Calculated properties

compound & system & method & remark & result \\
\hline
molecularly adsorbed 1,3-cyclohexadiene on Rh (111) & 1.01 nm² cell, chd: 1,3-cyclohexadiene & RPBE//rev-vdW-DF2 & not checked against measurements & average chemisorption or physisorption energy per adsorbate at 1.0 per nm², negative if bound -0.70 eV; average chemisorption or physisorption energy per adsorbate at 2.0 per nm², negative if bound -0.42 eV; average chemisorption or physisorption energy per adsorbate at 3.0 per nm², negative if bound -0.14 eV \\
gas-phase reaction Te(iPr)2 + HF → Te(iPr)F + C3H8 & - & PBE0-D3(BJ) & not checked against measurements & enthalpy change of the reaction at 298 K 13.3 kJ mol⁻¹; reaction entropy change at 298 K, 1 bar 40 J/(mol K) \\
gas-phase dissociation GeH2Me2 → GeH2Me + CH3 & - & PBE0-D3(BJ)//ωB97X-D3(BJ) & not checked against measurements & bond dissociation energy at 0 K 3.28 eV \\
aqueous reaction of water with the GeO$_{2}$ model cluster Ge(OH)F$_{2}$-OGe(OH)$_{3}$ that breaks the Ge–O bond & 3 additional explicit water molecules, pure water, associative mechanism & ωB97M-V/C-PCM//B3LYP-D4 & this method missed its lab check & ΔG‡(25 °C, largest rise from reactants or any earlier minimum, incl. off-path) 24.2 kJ mol⁻¹; log10(k$_{Eyring}$/s⁻¹) per bond at 25 °C in pure water 8.6 \\
the reaction NbH3Cp2* → NbH3(Cp)* + (Cp)* on Si-terminated NbSi2(10-12) & - & r2SCAN+rVV10//rev-vdW-DF2 & the same calculation in rev-vdW-DF2 missed its lab check & energy barrier for the surface reaction from the adsorbed initial state 0.46 eV; TS energy vs. gas-phase reactant -1.19 eV \\
α-cristobalite SiO2(101) with 4.9 single silanols per nm² & etch step (*O)2TiF2 + HF(g) + H2O(g) → (*O)TiF3 + *OH + H2O(g) (HF breaking the Ti-O back bond, with H2O as the proton's relay; once the site has reacted with 1 HF; Ti in place of the reacting Si atom; the site also has a dative bond to *OH), 1.63 nm² cell & HSE06-D3(BJ)//r2SCAN+rVV10 & - & calculated gap between the highest occupied and lowest unoccupied levels of the thin slab before reaction, including surface states 6.01 eV; E$_{HOMO}$ − E$_{vac}$ of the slab before reaction -9.25 eV; E$_{LUMO}$ − E$_{vac}$ of the slab before reaction -3.23 eV; calculated thin-slab band gap including surface states after the reaction step and removal of any gaseous product 5.19 eV; E$_{HOMO}$ − E$_{vac}$ of the slab (after the step, any gaseous product desorbed) -8.96 eV; lowest unoccupied energy level of the slab relative to vacuum after the reaction step and removal of any gaseous product -3.77 eV \\
hydroxylated monoclinic ZrO$_{2}$ ($\bar{1}$11) surface with a bridging OH density of 4.5 nm⁻² & tetrakis(dimethylamido)hafnium adsorbed on a full inhibitor layer of aniline (bound by aniline + OH* → C6H6N* + H2O; 2.3 per nm²), lateral cell area 1.33 nm², under 10 Pa of gas & transition-state theory on rev-vdW-DF2//r2SCAN+rVV10 & not checked against measurements; it binds more strongly between the inhibitors; rates may be too high at low temperature; with estimated vibrations & base-10 logarithm of the equilibrium fractional coverage of the intact adsorbate at 250 °C, without reactions -8.1 \\
clean W(110) & reaction Hf(NMe2)4 → C8H23HfN4* + H* (by C-H scission; Hf(NMe2)4 = tetrakis(dimethylamido)hafnium) at a full inhibitor layer of hexanethiol (bound by HexSH → C6H13S* + ½ H2; 6.1 per nm²), less one molecule per cell,, in-plane cell area 1.48 nm² & r2SCAN+rVV10 & not checked against measurements; from a constrained structure, not a true saddle; the inhibitors move aside, over an unknown barrier; the reference layer relaxed to a lower form & ΔE‡ relative to the separated reactants 4.97 eV; activation barrier from the adsorbed state 5.72 eV; inhibitor-induced shift in transition-state energy (inhibited minus uninhibited surface, each at its best site) 8.58 eV \\